Compound & Space group & Method & Bulk modulus [GPa] \\
\hline
Au1 Cu2 Ga1 Lu4 & R-3m & DFT-r2SCAN & 89 \\
As1 B4 N1 P2 & P3m1 & DFT-PBEsol & 177 \\